Calculated properties

| crystal | symmetry | case | functional | remark | result |
|---|---|---|---|---|---|
| cubic STO | No. 221 | uniaxial [111] strain of -4.5% | DFT (PBEsol) | - | energy difference ΔE with respect to the unstrained lattice 22.70 meV per atom; σ$_{uniaxial}$ (tensile > 0) -13.69 GPa |
| Fe$_6$PdNi | No. 123 | -4.5% (001) biaxial strain | PET-OMat-S (machine-learned potential) | - | energy difference ΔE with respect to the unstrained lattice 4.590 meV per atom; mean biaxial stress (tension positive) -1.018 GPa |
| Ti$_5$Sn$_3$ | No. 193 | -1.2% (0001) biaxial strain | PET-OMat-S (machine-learned potential) | - | energy difference ΔE with respect to the unstrained lattice 4.624 meV per atom; mean biaxial stress (tension positive) -3.291 GPa |
| BaAlGeH | P3m1 | -0.75% uniaxial strain along [0001] | CHGNet 0.3.0 (machine-learned potential) | - | energy difference ΔE with respect to the unstrained lattice 0.115 meV per atom; σ$_{uniaxial}$ (tensile > 0) -0.233 GPa |
| niobium phosphide | No. 109 | +1.5% (100) biaxial strain, out-of-plane dimension fixed | PET-MAD-S 1.6 (machine-learned potential) | - | energy difference ΔE with respect to the unstrained lattice 8.267 meV per atom; mean biaxial stress (tension positive) 5.407 GPa |
| WRuO$_4$ | No. 113 | +3% (001) biaxial strain, out-of-plane dimension fixed | DFT (PBEsol) | doubtful | energy difference ΔE with respect to the unstrained lattice 36.84 meV per atom |
| Ba$_4$Ti$_3$O$_{10}$ | No. 64 | uniaxial [010] strain of +2.4% | MACE-MPA-0 (machine-learned potential) | - | energy difference ΔE with respect to the unstrained lattice 4.081 meV per atom; σ$_{uniaxial}$ (tensile > 0) 3.693 GPa |
| Ga2TeSe | R3m | -0.75% biaxial strain in the (0001) plane | r2SCAN+D3(BJ) | - | energy difference ΔE with respect to the unstrained lattice 1.064 meV per atom; mean biaxial stress (tension positive) -0.813 GPa |
| TlIn$_3$SbBi$_3$ | No. 38 | +1.5% (001) biaxial strain | MACE-MPA-0 (machine-learned potential) | - | energy difference ΔE with respect to the unstrained lattice 1.524 meV per atom; mean biaxial stress (tension positive) 0.536 GPa |
| PdAg3 | I4/mmm | +1.5% uniaxial strain along [001] | EAM (force field) | - | energy difference ΔE with respect to the unstrained lattice 0.620 meV per atom; σ$_{uniaxial}$ (tensile > 0) 0.817 GPa |
| fluorite cadmium(II) fluoride | No. 225 | uniaxial [110] strain of -4.5% | DFT (PBEsol) | - | energy difference ΔE with respect to the unstrained lattice 6.572 meV per atom; σ$_{uniaxial}$ (tensile > 0) -3.413 GPa |
| AgPd | No. 156 | +1.2% (11$\bar{2}$0) biaxial strain | EAM (force field) | - | energy difference ΔE with respect to the unstrained lattice 2.460 meV per atom; mean biaxial stress (tension positive) 2.064 GPa |
| Ba2BiSbS6 | C2/m | +3% uniaxial strain along [100] | SevenNet-0 (machine-learned potential) | - | energy difference ΔE with respect to the unstrained lattice 2.930 meV per atom; σ$_{uniaxial}$ (tensile > 0) 1.141 GPa |
| TaNb$_2$AsP$_2$ | No. 8 | +2% strain along [100], no Poisson relaxation | DFT (PBE) | - | energy difference ΔE with respect to the unstrained lattice 4.990 meV per atom; σ$_{uniaxial}$ (tensile > 0) 4.968 GPa |
| TaMnGe$_4$ | No. 12 | uniaxial [010] strain of +2.4% | PET-OMat-S (machine-learned potential) | - | energy difference ΔE with respect to the unstrained lattice 2.608 meV per atom; σ$_{uniaxial}$ (tensile > 0) 2.493 GPa |
| 2H graphite (carbon) | - | +1% (0001) biaxial strain, out-of-plane dimension fixed | rev-vdW-DF2 | - | energy difference ΔE with respect to the unstrained lattice 6.509 meV per atom; mean biaxial stress (tension positive) 11.89 GPa |